Calculated properties

- tetragonal tin monophosphide, (100) face, 11.5 Å thick layer: GGA-PBEsol mean distance to the nearest neighbour 2.592 Å, distance between the film's outermost nuclei 9.398 Å, shortest distance between two atoms 2.560 Å
- Sc$_3$In$_2$N$_5$ (space group #71): GGA-PBEsol calculated widest gap near the Fermi level 1.084 eV, calculated gap between filled and empty levels 1.084 eV
- MgCdZn2O4 (space group Amm2), (010) surface, 7.9 Å film: GGA-PBEsol ionization potential 5.59 eV
- GeSc2SeTe3 (space group Imm2): GGA-PBEsol (remark: doubtful: the gap is so narrow that the bands may be crossed or inverted) calculated band gap 0.14 eV